Compound; Case; Functional; Remark; Long-range migration barrier from the deepest site (charge +1) [eV]
H interstitial in amorphous In-Si-O (In:Si = 5:1); 155-atom sample no. 6; r2SCAN meta-GGA; "a learned potential made the glass; the activation energy is too high, to judge by measurements on In-Ga-Zn oxides"; 1.62